First-principles data

Formula & Space group & System & Theory & Remark & Result \\
\hline
Zn$_2$Cd$_3$S$_3$Se$_2$(100) surface & Imm2 & 8.1 Å slab & DFT-PBEsol & - & conduction band minimum below the vacuum level 4.16 eV \\
Ge$_2$SSe & Pmc2$_1$ & sheet, layer count 2 & DFT (LDA) & - & hole effective mass m$_h$* harmonically averaged over directions 0.199 m₀ \\
W$_3$V & Fm$\bar{3}$m & - & hybrid DFT (HSE06) & - & calculated energy gap 0.00 eV \\
Ni$_3$Co$_4$Ru(110) surface & Pmm2 & 10.1 Å slab & PET-OMat-S (machine-learned potential) & - & surface energy per unit area 2.05 J/m^2 \\
SnIr$_4$P$_{11}$ & Pmm2 & short dopant–dopant distance & hybrid DFT (HSE06) & - & calculated largest E$_g$ near the Fermi energy 0.210 eV; calculated ε(lowest unoccupied) − ε(highest occupied) 0.000 eV \\
LaK$_2$RbBr$_6$ & R3 & neutral potassium interstitial (K$_\text{i}$), 40-atom host supercell & AM05 & - & total spin moment m$_s$ of the cell 1 μB; maximum spin magnetic moment on a single atom 0.295 μB \\
Ga$_4$Pd$_3$Ba & P4/mmm & neutral gallium vacancy defect (Vac$_\text{Ga}$), 32-atom cell, chemical potentials of the pure elements & r2SCAN+SOC & doubtful: it includes the strain energy of another functional's geometry & formation energy 1.43 eV \\
AlB2N3 & - & sheet & r2SCAN+D3(BJ)-ATM & - & conduction band minimum below the vacuum level 1.28 eV \\
Hf$_3$Ca$_2$O$_8$(100) surface & C2/m & 5.2 Å slab & HSEsol & - & calculated energy gap 4.46 eV \\
YScO3 & Pnma & (001) surface, 5.4 Å film & TM & doubtful: it includes the strain energy of another functional's geometry & surface energy per unit area 1.60 J/m^2 \\
BiAg$_2$SbO$_2$S$_2$ & Imma & - & vdW-DF2 & doubtful: it includes the strain energy of another functional's geometry & ΔE$_f$ -0.55 eV per atom \\
tantalum disilicide (TaSi$_2$) & P3$_2$12 & copper at the tantalum position (Cu$_\text{Ta}$), sublattice concentration 1/9 & hybrid DFT (HSE06) & - & density of states N(E) averaged over approximately E$_F$ ± 0.4 eV 0.228 states/eV per atom \\
Al$_4$PAsSb$_2$ & R3m & zinc at the aluminum position (Zn$_\text{Al}$) (next to 1 As and 3 P), sublattice concentration 1/16 & DFT-PBEsol & - & substitution energy 0.62 eV \\
Sc$_5$SiSe$_4$ & - & (100) film, slab thickness ca. 9 Å, Miller indices {310} in the underlying cubic lattice, S substitution at the outermost Se positions & DFT (LDA) & - & E$_{vac}$ − E$_F$ 3.34 eV \\
Cd$_2$Ag$_3$CuSi$_2$Te$_8$ & C2 & - & DFT (r2SCAN) & - & mean atomic volume 30.6 Å³ per atom \\
WMo2S4Te2 & Cm & sheet, 2 layers & HSE06+D3 & - & calculated minimum direct band gap 1.990 eV \\